Calculated properties

1. Nb2MoN3 (Cmcm), neutral Nb vacancy, 36-atom cell, from the pure elements: PET-OMat-S (machine-learned potential) formation enthalpy 0.76 eV
2. orthorhombic Co₂NiSi₆ (Immm, #71), neutral Si on the Co site (Si(Co)), 36-atom host supercell, chemical potentials taken from the elemental phases: DFT-PBE formation enthalpy 3.14 eV
3. InAl2Sb3 (Cm), neutral Al-on-In antisite, 30-atom cell, from the pure elements: PBEsol+D3(BJ) (remark: doubtful: it includes the strain energy of another functional's geometry) formation enthalpy 0.04 eV
4. TiNb4CN4 (C2/m), neutral Nb vacancy (next to 2 C and 4 N), 30-atom cell, from the pure elements: SCAN (remark: doubtful: it includes the strain energy of another functional's geometry) formation enthalpy 1.08 eV
5. HfTa2Si6 (C222), neutral Ta-on-Hf antisite, 36-atom cell, from the pure elements: DFT-PBEsol formation enthalpy 0.18 eV
6. trigonal Mg₃ICl₅ (P31m, #157), neutral interstitial Cl (Clᵢ), 27-atom host supercell, chemical potentials taken from the elemental phases: rev-vdW-DF2 formation enthalpy 1.53 eV
7. Li2ZrRh4Bi (R-3m), neutral Li-on-Rh antisite (14-fold site), 32-atom cell, from the pure elements: DFT-PBE formation enthalpy 0.35 eV
8. monoclinic ordered Hf₀.₂₅Zr₀.₅Ti₀.₂₅N (P2/m, #10), neutral N vacancy (V(N)) (next to 1 Hf, 2 Ti and 3 Zr), 32-atom host supercell, chemical potentials taken from the elemental phases: DFT-PBEsol formation enthalpy 3.04 eV
9. InAlO3 (R3c), neutral Al vacancy, 40-atom cell, from the pure elements: DFT-PBEsol formation enthalpy 12.43 eV
10. trigonal ordered InTe₀.₂₅Se₀.₅S₀.₂₅ (P3m1, #156), neutral In vacancy (V(In)) (site 3 of 4), 32-atom host supercell, chemical potentials taken from the elemental phases: vdW-DF2 (remark: doubtful: it includes the strain energy of another functional's geometry) formation enthalpy 1.74 eV
11. orthorhombic PdZnAl₆ (Pmmm, #47), neutral O at an interstitial site (Oᵢ), 32-atom host supercell, chemical potentials taken from the elemental phases: MACE-MPA-0 (machine-learned potential) formation enthalpy -4.09 eV
12. trigonal YScInN₃ (P3m1, #156), neutral Sc on the In site (Sc(In)), 24-atom host supercell, chemical potentials taken from the elemental phases: DFT (LDA) (remark: doubtful: it includes the strain energy of another functional's geometry) formation enthalpy -4.38 eV
13. cubic ZrNbF₆ (Fm3̄m, #225), neutral Nb vacancy (V(Nb)), 32-atom host supercell, chemical potentials taken from the elemental phases: PET-MAD-S 1.6 (machine-learned potential) formation enthalpy -1.67 eV
14. hexagonal ordered W₀.₅Mo₀.₅Si (P6̄m2, #187), neutral Si vacancy (V(Si)), 36-atom host supercell, chemical potentials taken from the elemental phases: PET-OMat-S (machine-learned potential) formation enthalpy 2.98 eV
15. diamond cubic Si (Fd3̄m, #227), neutral monovacancy (V(Si)), 32-atom host supercell, chemical potentials taken from the elemental phases: SevenNet-0 (machine-learned potential) formation enthalpy 2.17 eV [experiment: Si (Fd-3m): vacancy formation energy 4 eV (single crystal, approximate value, deduced from VH4 complex concentration, quenching of hydrogen-doped samples)]
16. ZrTi2SnTe8 (P2/m), neutral Te-on-Ti antisite, 24-atom cell, from the pure elements: r2SCAN+rVV10 (remark: doubtful: it includes the strain energy of another functional's geometry) formation enthalpy 3.20 eV